Computed values

Formula & System & Method & Remark & q for all E$_{F}$ within the Si band gap [e] \\
\hline
N replacing one Si atom near the interface of the SiO$_{2}$/Si(001) stack after H addition & 2.8 Å deep in Si, measured from interface 1 & HISS & one site in one model; shallow levels aren't counted & 0.00 \\
Si$_{4}$O$_{5}$N$_{2}$ on (001) silicon & Si dangling bond (backed by three Si, a model of the Pb1 centre) with N in place of the Si near the interface, 1.1 Å deep in Si, measured from interface 2 & DFT-HSE06 & one site in one model; shallow levels aren't counted & 0.00 \\
a Si dangling bond (backed by two Si and one O) with added Br near the interface of HfO2/SiO2 on Si(001) & 0.6 Å into the Si from interface 1, the upper (001) face of Si against SiO2 & DFT-r2SCAN & one site in one model; shallow levels aren't counted; a lower structure may be missing & 0.00 \\